{"compound": "the gas-phase reaction Pt(iPr-amd)2 → Pt(iPr-amd) + iPr-amd", "system": "iPr-amd: N,N'-diisopropylacetamidinato", "method": "PBE0-D3(BJ)", "shortest Pt-N bond length to the leaving ligand in the reactant [Å]": 2.032, "longest Pt–N distance to the leaving group in the reactant [Å]": 2.067, "total Mayer-Wiberg bond order to the leaving ligand": 0.94, "Q_Bader(L), L = leaving ligand, reactant geometry [e]": -0.36, "D_e to unrelaxed fragments [kJ mol⁻¹]": 529}